RhGe, (001) film, about 10 Å thick, with Sb for the outermost Ge
functional: WC
density of electronic states g(E) within roughly 0.2 eV on either side of the Fermi level: 0.507 states/eV per atom

potassium yttrium platinum phosphide (KYPt<sub>2</sub>P<sub>2</sub>) [Pmm2]
functional: GGA-PBE
density of electronic states g(E) within roughly 0.4 eV on either side of the Fermi level: 0.445 states/eV per atom

GeBi2Te4 [R-3m], sheet, 1 layer
functional: LDA
conduction band minimum below the vacuum level: 4.3 eV

gallium aluminum phosphide (Ga<sub>2</sub>AlP<sub>3</sub>) [P3m1], neutral Al vacancy defect (site 1 of 2), 36-atom simulation cell, with respect to the elemental phases
functional: rSCAN
remark: doubtful: it includes the strain energy of another functional's geometry
energy of formation: 5.5 eV